TiGe3O8 (Immm); PBEsol (remark: doubtful: it includes the strain energy of another functional's geometry); E_f -2.1 eV atom⁻¹
trigonal Cd2HgTe4Zn (P3m1), 30% unlike-species pairs, P3m1 ordering; r2SCAN; E_f -0.4 eV atom⁻¹
tetragonal AlGa3 (P4/mmm); PBE; E_f 0.0 eV atom⁻¹
trigonal Al3AsNP (P3m1); SCAN; E_f -0.6 eV atom⁻¹
rhombohedral CSTa2 (R-3m); PET-OMAD-S (machine-learned potential); E_f -0.8 eV atom⁻¹
monoclinic Al2As2GaSb (Cm); PBE; E_f -0.3 eV atom⁻¹
orthorhombic As2Bi2Nb3Ta (Pmm2); PBEsol; E_f -0.1 eV atom⁻¹
tetragonal Cd7Ge (P4/mmm); SCAN (remark: doubtful: it includes the strain energy of another functional's geometry); E_f 0.1 eV atom⁻¹
rhombohedral Ag2GeLi4Zn (R3m); r2SCAN (remark: doubtful: it includes the strain energy of another functional's geometry); E_f -0.3 eV atom⁻¹
Ir4AlGa3 (Im-3m); PET-MAD-S 1.6 (machine-learned potential); E_f -0.6 eV atom⁻¹
W4GaS8 (F-43m); PET-MAD-S 1.6 (machine-learned potential); E_f -0.8 eV atom⁻¹
orthorhombic CHf2N2Nb (Imm2); WC (remark: doubtful: it includes the strain energy of another functional's geometry); E_f -1.5 eV atom⁻¹